Computed values

a Ru5V4Sc(110) slab (space group P4/mmm, tetragonal) (slab thickness = 6.4 Å) was studied in PBEsol, where its surface energy per unit area equals 2.50 J/m2.
Within r2SCAN+SOC, a RhLaPF(100) slab (space group P4/nmm, tetragonal) (slab thickness = 9.7 Å) (remark: doubtful: it includes the strain energy of another functional's geometry) is found to have a surface energy per unit area of 1.16 J/m2.
Within BLYP, an AlGaIr2Ca2(001) slab (space group C2/c, monoclinic) (slab thickness = 6.2 Å) (remark: doubtful: it includes the strain energy of another functional's geometry) is found to have a surface energy per unit area of 0.92 J/m2.
Within HSE06, a Pt2Ta(110) slab (space group I4/mmm, tetragonal) (slab thickness = 9.5 Å) (remark: doubtful: it includes the strain energy of another functional's geometry) is found to have a surface energy per unit area of 2.03 J/m2.
The (110) surface of Cs2TcBr6 (space group Fm-3m) (3.7 Å film) was studied in r2SCAN, where its surface energy per unit area equals 0.14 J/m2.
an Al2CuNi2(11-20) slab (space group P3m1, trigonal) (slab thickness = 5.9 Å) was studied in PBEsol, where its surface energy per unit area equals 1.78 J/m2.
The (110) surface of NpO2 (space group Fm-3m) (7.5 Å film) was studied in HSE06 (remark: doubtful: it includes the strain energy of another functional's geometry), where its surface energy per unit area equals 1.26 J/m2.
Within SevenNet-0 (machine-learned potential), a CuPdBa2P2(11-20) slab (space group P-6m2, hexagonal) (slab thickness = 8.3 Å) is found to have a surface energy per unit area of 0.51 J/m2.
Within r2SCAN, the (110) surface of IrRh (space group Pmmn) (4.4 Å film) is found to have a surface energy per unit area of 2.41 J/m2.
The (100) surface of Mg2Au3Ag4 (space group C2/m) (8.7 Å film) was studied in EAM (force field), where its surface energy per unit area equals 0.87 J/m2.
a Cr6Ta7(10-11) slab (space group R-3m, rhombohedral) (slab thickness = 4.2 Å) was studied in r2SCAN+rVV10, where its surface energy per unit area equals 3.63 J/m2.
Within PET-OMAD-S (machine-learned potential), the (001) surface of NbVMo3 (space group Cmcm) (4.4 Å film) is found to have a surface energy per unit area of 2.67 J/m2.
Within CHGNet 0.3.0 (machine-learned potential), an Al6Ni3Co2Ru(100) slab (space group P2/m, monoclinic) (slab thickness = 6.0 Å) is found to have a surface energy per unit area of 1.23 J/m2.
Within LDA, a WTa(010) slab (space group P-1, triclinic) (slab thickness = 10.5 Å) (remark: doubtful: it includes the strain energy of another functional's geometry) is found to have a surface energy per unit area of 3.57 J/m2.
Within r2SCAN+D4, a RbSbF3Br(010) slab (space group P-1, triclinic) (slab thickness = 13.6 Å) (remark: doubtful: it includes the strain energy of another functional's geometry) is found to have a surface energy per unit area of 0.21 J/m2.
a BiCs2F6(10-10) slab (space group P-3m1, trigonal) (slab thickness = 22.4 Å) was studied in vdW-DF3-opt1 (remark: doubtful: it includes the strain energy of another functional's geometry), where its surface energy per unit area equals 0.25 J/m2.
a MoW6(110) slab (space group C2/m, monoclinic) (slab thickness = 8.7 Å) was studied in PET-OMAD-S (machine-learned potential), where its surface energy per unit area equals 3.69 J/m2.
Within LDA, the (110) surface of MgCu5 (space group C2/m) (10.0 Å film) (remark: doubtful: it includes the strain energy of another functional's geometry) is found to have a surface energy per unit area of 1.77 J/m2.
Within r2SCAN, the (010) surface of NbW4Mo (space group Amm2) (6.3 Å film) (remark: doubtful: the cells may differ in a second way, such as a distortion that only some of them made, so their differences needn't come from the stated change) is found to have a surface energy per unit area of 3.94 J/m2.
Within PET-OMat-S (machine-learned potential), a BiSnCs(11-20) slab (space group P63mc, hexagonal) (slab thickness = 9.2 Å) is found to have a surface energy per unit area of 0.25 J/m2.
Within PBEsol, the (11-20) surface of Ni5Cu (space group P-6m2) (3.7 Å film) is found to have a surface energy per unit area of 2.54 J/m2.
a BiSrCs(101) slab (space group P4/nmm, tetragonal) (slab thickness = 9.6 Å) was studied in MACE-MPA-0+D3(BJ) (machine-learned potential), where its surface energy per unit area equals 0.35 J/m2.
Within PBEsol, a NiSbO2(010) slab (space group C2221, orthorhombic) (slab thickness = 8.4 Å) is found to have a surface energy per unit area of 1.23 J/m2.
Within r2SCAN+SOC, an InTi4SiC2(11-20) slab (space group P-6m2, hexagonal) (slab thickness = 6.1 Å) (remark: doubtful: it includes the strain energy of another functional's geometry) is found to have a surface energy per unit area of 2.35 J/m2.